* Au3CuIn [P21/c], (001) slab, 4.2 Å film: r2SCAN surface energy 0.85 J m-2
* Sc5In3N8 [P4mm]: r2SCAN lattice constant a 3.221 Å, unit cell dimension c 18.31 Å
* Co4Pt5Ni [P4/mmm]: AM05 average DOS within approximately ±0.2 eV of the Fermi level 1.177 states/eV per atom, spin polarisation of the electronic states near the Fermi level -59.49 %, largest single-site spin moment (m_max) 1.873 μB
* Ga2Al4P3Sb3 [Pm], neutral Al-on-Sb antisite (next to 4 Al), 48-atom cell: r2SCAN average outward displacement of the defect's nearest neighbors -0.108 Å, largest displacement of a host atom 0.276 Å
* HfAg, (001) slab, about 13 Å thick, with Ti for the outermost Hf: PBEsol+SOC workfunction 3.76 eV
* BaTiS4 [C2/c], (001) slab, 8.3 Å film: HSE06 theoretical direct gap E_g,dir 2.348 eV
* Ca2YCu2 [P4/mbm], neutral O(i), 30-atom cell, from the pure elements: PBEsol formation energy -5.82 eV
* Mn2ZnGa [Fm-3m], (110) slab, 8.3 Å film: LDA total magnetic moment per atom 1.63 μ_B/atom
* V2MoMn [P4/mmm], Re(Mn), 1 in 8: PBEsol substitution energy -0.32 eV
* LaAlB2O6 [R-3], Ca(La), 1 in 4: PBEsol theoretical widest gap in the density of states around E_F 4.703 eV, theoretical occupied-unoccupied gap 0.000 eV
* Nb4Ru5Co [C2/m], (010) slab, 8.4 Å film: PBEsol workfunction 4.60 eV
* AgAlTe2 [I-42d]: SCAN theoretical widest gap in the density of states around E_F 1.507 eV, theoretical occupied-unoccupied gap 1.507 eV; vs measured: band gap 2.27 eV
* Hf3Se4Te2 [C2/m]: rVV10 bulk elastic modulus 31 GPa
* Al6PAs5 [C2], (100) slab, 12.0 Å film: HISS theoretical direct gap E_g,dir 2.047 eV
* LaPt4CuGa2 [R-3m], (11-20) slab, 6.4 Å film: r2SCAN average nearest-neighbour interatomic distance 2.591 Å, extent of the slab's atomic coordinates along the surface normal 4.564 Å, smallest interatomic separation 2.469 Å
* WCo8 [I4/mmm], Ir(Co) (next to 10 Co and 2 W), 1 in 24: PBEsol average DOS within approximately ±0.4 eV of the Fermi level 1.255 states/eV per atom, spin polarisation of the electronic states near the Fermi level -42.62 %, M_tot per cell 26.25 μB, largest single-site spin moment (m_max) 1.359 μB
* ZrTiN2 [I41/amd], (001) slab, 8.8 Å film: LDA theoretical bandgap energy 0.00 eV
* HfNiGe [Pnma], (010) slab, 9.6 Å film: r2SCAN surface energy 2.33 J m-2
* GdZnPO [R-3m], (11-20) slab, 3.9 Å film: r2SCAN ionisation energy 4.72 eV
* Cu3AsS4 [P-43m], Si substituting for Cu, 1 in 12: r2SCAN+SOC (remark: doubtful: it includes the strain energy of another functional's geometry) substitution energy -0.41 eV
* K2Li2PbO4 [C2/m], neutral Li interstitial, 27-atom cell, from the pure elements: SCAN+rVV10 (remark: doubtful: it includes the strain energy of another functional's geometry) formation energy -0.59 eV
* WNbCo3Al3 [P4mm]: PBEsol lattice constant a 3.712 Å, unit cell dimension c 7.775 Å, theoretical density 8.286 g cm⁻³, average nearest-neighbour interatomic distance 2.524 Å, mean nearest-neighbour (NN) distance of tungsten for a coordination number of 4 2.418 Å
* MnCoB2 [Pmc21], (010) surface, 11.9 Å film: HSE06 (remark: doubtful: it includes the strain energy of another functional's geometry) surface energy 0.95 J m-2
* α-iron disilicide, Ca(Fe), 1 in 8: r2SCAN (remark: doubtful) lattice constant a 2.790 Å, unit cell dimension c 5.170 Å, ⟨d⟩ from the doped site to its 8 NNs 2.669 Å, change in cell volume per atom 9.668 %
* AuIn2 [Fm-3m], Ag(In), 6.25% Ag: PBEsol average DOS within approximately ±0.4 eV of the Fermi level 0.341 states/eV per atom
* Co2Pt3NiCu2 [P-1]: EAM (force field) cell volume per atom 12.3 A^3/atom
* TaNbC2 [P-1], neutral V(C) (site 2 of 5), 32-atom cell: HSE06 average DOS within approximately ±0.4 eV of the Fermi level 0.292 states/eV per atom
* In3AlAsSb3 [Amm2], Pb(Al), 1 in 4: MS1 (remark: doubtful: it includes the strain energy of another functional's geometry) substitution energy 1.17 eV
* rock-salt ThC [Fm-3m], O substituting for C, 1 in 16: r2SCAN (remark: doubtful) substitution energy -5.95 eV
* Ca4AsBiO [I4mm], F(O), 1 in 5: HSE06 theoretical widest gap in the density of states around E_F 1.734 eV, theoretical occupied-unoccupied gap 0.000 eV
* Zr6AuSn2 [P31m], neutral Au(Sn), 27-atom cell: r2SCAN average DOS within approximately ±0.4 eV of the Fermi level 1.021 states/eV per atom
* Y8As3Te4Se [R-3m]: r2SCAN+SOC average DOS within approximately ±0.4 eV of the Fermi level 0.380 states/eV per atom